Calculated properties

According to LAK on r²SCAN geometries, a Ga atom (bonded to 4 O; 4.00 Å from the defect) at an O vacancy (charge 0; the missing O was bonded to 3 Ga; nearest metals Ga at 1.5 Å, Ga at 1.7 Å, Ga at 2.6 Å, Ga at 3.4 Å and Zn at 3.4 Å) in amorphous 1:2:1 indium-gallium-zinc oxide (remark: such values missed their lab check; a learned potential made the glass) has a ⁷¹Ga quadrupolar coupling constant C_Q of -18.2 MHz.
At the harmonic transition-state theory on rev-vdW-DF2 level, I–Si bond cleavage in adsorbed SiI on Mo(110), leaving I* and Si* (remark: this method missed its lab check on barriers; the saddle is mainly another motion than the bond's breaking) shows a log10 of the forward rate constant in s⁻¹ at 200 °C of 10.8, a log10 of the forward rate constant in s⁻¹ at 300 °C of 11.0, a log10 of the forward rate constant in s⁻¹ at 400 °C of 11.2 and a log10 of the backward rate constant in site⁻¹ s⁻¹ at 300 °C and unit coverages of -0.2.
According to RPBE, grain-boundary O in fcc Cu (Σ19 symmetric tilt, (331) plane, [1-10] axis) (one solute atom per 1.11 nm²) (remark: the same calculation in r2SCAN missed its lab check) has a segregation energy at the most stable site, relative to an interstitial site in bulk Cu (negative = favorable segregation) of -0.89 eV.
At the HSE06//r²SCAN+rVV10 level, the removal of one surface atom as SiCl4(g) on mixed H/Cl-terminated Si(111), made from the one-H-per-top-Si-atom surface by replacing 7.8 H per nm² with Cl (1.15 nm² cell) (remark: not checked against measurements; an upper bound) shows an E_rem, lowest value among the sites found, any ligands sourced from the surface of 5.98 eV.
At the ωB97M(2)//PBE0-D3(BJ) level, the gas-phase reaction V(NMe2)4 + HF → VF(NMe2)3 + HNMe2 (remark: not checked against measurements) shows a ΔH(298 K) of reaction of -71.9 kJ/mol.
According to transition-state theory on optB88-vdW//r²SCAN+rVV10, HfCl4 adsorbed on a full inhibitor layer of hexanethiol (bound by HexSH + OH* → C6H13S* + H2O; 4.2 per nm²) on OH-terminated amorphous HfO2 (6.7 OH nm⁻²) (1.19 nm² cell) (remark: not checked against measurements; one patch of a glass that a learned potential made; the adsorbed precursor has a lower state, perhaps behind a barrier; with estimated vibrations) has an Arrhenius activation energy for molecular desorption (250 °C) of 0.63 eV, a 150 °C rate constant for desorption as the intact molecule, as log10(k/s⁻¹) of 10.7, a 250 °C rate constant for desorption as the intact molecule, as log10(k/s⁻¹) of 12.1 and a 350 °C rate constant for desorption as the intact molecule, as log10(k/s⁻¹) of 13.1.
According to PBE0-D3(BJ)/SMD//B3LYP-D4 with no outer waters, the aqueous conversion of [Ag(C6H5N3)(H2O)3]⁺ (roughly tetrahedral, singlet, ligand bound by 1 ring N, protonated at ring N) to [Ag(C6H5N3)(H2O)]⁺ (linear, singlet, ligand bound by 1 ring N, protonated at ring N) (balanced by liquid water; ligand, in any protonation state: benzotriazole) (remark: not checked against measurements; a structure keeps a stray imaginary mode) has a standard Gibbs energy change at 25 °C of -30.8 kJ/mol.
According to r²SCAN+rVV10, a SrIrO3/t-PbZr0.5Ti0.5O3 (P4mm)/SrIrO3 (001) junction with IrO2-terminated electrodes at zero bias (short circuit) (17 cation planes thick, ending in PbO, ordered alloy, cubic perovskite SrIrO3 strained to fit the film, abrupt single-domain model, planes counted from the interface that the polarization points away from) (remark: not checked against measurements) has an out-of-plane polar cation–anion displacement δz in cation plane 7 of 0.43 Å, an out-of-plane polar cation–anion displacement δz in cation plane 8 of 0.32 Å, an out-of-plane polar cation–anion displacement δz in cation plane 9 of 0.42 Å, an out-of-plane polar cation–anion displacement δz in cation plane 10 of 0.32 Å, an out-of-plane polar cation–anion displacement δz in cation plane 11 of 0.43 Å and an out-of-plane polar cation–anion displacement δz in cation plane 12 of 0.32 Å.
According to CCSD(T)//ωB97X-D3(BJ), the gas-phase ion-pair formation e⁻ + Ru(C4H6)(CO) → Ru(C4H6)⁻ + CO⁺ + e⁻ (ligand: butadiene) (remark: not checked against measurements; some of this molecule's thresholds have a large triples correction) has a thermodynamic energy threshold E_thr at 0 K of 15.76 eV.
According to r²SCAN+rVV10, a supported In_5 cluster on Ru(0001) with a quarter-monolayer (2×2) adlayer of hcp-site O (lowest heaped or upright form) (remark: the slab's magnetism may be an artefact) has a closest In···In contact within the cluster of 3.01 Å, a closest contact with a surface O atom of 2.63 Å, a Σq_Bader over the cluster atoms of 1.57 e, a net spin magnetization of the cluster by Hirshfeld partitioning of 0.0 μ_B and a binding energy of the cluster to the surface, relative to the free cluster in the same frozen geometry (positive if bound) of 9.29 eV.
According to r²SCAN-D4//ωB97X-D3(BJ), gaseous Hf(NH2)3(NMe2) (name: triamido(dimethylamido)hafnium) (remark: not checked against measurements) has a vertical IP of 7.58 eV and an ionization energy (adiabatic) of 6.93 eV.
According to r²SCAN+rVV10, TaCl5 adsorbed on hydroxylated hexagonal La2O3(0001), with 10.0 OH per nm² (coverage 0.83 per nm², intact) (remark: not checked against measurements; one of several forms of this termination; the surface is metastable, as it has a lower form; a bond of the surface opens) has a ΔE_ads (negative means binding) of -4.16 eV.
At the r²SCAN+rVV10 level, Be-doped rocksalt ZnO with 25% of the cation sites substituted (stress-free, one quasi-random Zn36Be12O48 cell) shows an average Bader charge of Zn of 1.33 e, an average Bader charge of Be of 1.76 e and an average Bader charge of O of -1.44 e.
At the r²SCAN+rVV10 level, a gain peak (mostly the Si-H stretch of SiH bonded to two Cl and O) in the infrared difference spectrum (after less before, reacting groups only, field normal to the surface, 20 cm-1 line width) of the step O-H* + SiHCl3 → O-SiHCl2* + HCl on amorphous SiO2 surface with 4.1 OH groups per nm² (1.5 nm² cell) (remark: such values missed their lab check in r2SCAN+rVV10; one small patch, and a learned potential made the glass; the product may have lower forms) shows a harmonic normal-mode frequency of 2324 1/cm.
According to rev-vdW-DF2//r²SCAN+rVV10, MoOCl4 adsorbed on a full inhibitor layer of butylphosphonic acid (bound by BuPO3H2 → PC4H10O3* + ½ H2; 5.6 per nm²) on pristine TiN(100) (1.78 nm² cell) (remark: not checked against measurements; the adsorbed precursor is ionized, so this holds only at about one per cell) has an energy of molecular adsorption, with negative values meaning bound of -1.19 eV.
At the rev-vdW-DF2 level, CCHCHCHCCH2CH2CHO(a) → CCHCHCHCCH2CH2CO(a) + H(a) on the Rh(111) facet (remark: this method missed its lab check) shows an energy barrier for the surface reaction from the adsorbed initial state of 0.15 eV.